Calculated properties

vacancy-compensated Be-doped Pca2₁ ZrO2, Be on 3.12% of cation sites and vacancies on 1.56% of O sites, (111) thin film under +2% epitaxial strain, equal biaxial, one Zr31BeO63 SQS supercell, single-domain, Cartesian 1 along the longest lattice vector of the polar cell, 3 along +P with fluorite as the zero of polarization by r2SCAN (remark: not checked against measurements; the polar phase is strongly distorted) => stiffness tensor element c44 70 GPa, stiffness tensor element c55 37 GPa, stiffness tensor element c66 75 GPa
Hf(NMe2)4 adsorbed on β-Si3N4(0001) with 6.0 F and 6.0 NH per nm², undissociated, 0.67 molecules/nm² by r²SCAN+rVV10 (remark: not checked against measurements) => adsorption energy (negative if bound) -0.71 eV
Cu(111) (clean surface), Cl atom (in Cl4Mo; bonded to Mo, and to Cu of the surface; one of 2 alike) of the adsorbed product of the step MoCl5 → MoCl4* + Cl*, adsorbate coverage of 1.14 per nm² by RPBE ΔSCF on r²SCAN+rVV10 geometries (remark: not checked against measurements; the product may have lower forms) => Cl 2p3/2 binding energy shift relative to Cl bonded to H in gas-phase HCl (work function of the adsorbate-free surface added) -4.41 eV
HCl adsorbed on α-cristobalite SiO2(101) with 4.9 single silanols per nm², coverage 0.61 per nm², intact by r²SCAN+rVV10 => deformation energy of the substrate 0.20 eV, adsorbate deformation energy 0.06 eV, adsorbate-surface interaction energy E_int at the adsorbed geometry -0.69 eV, nonlocal dispersion contribution to the adsorption energy -0.08 eV, ΔZPE_ads 0.06 eV, maximum harmonic frequency of the adsorbate 2118 cm^-1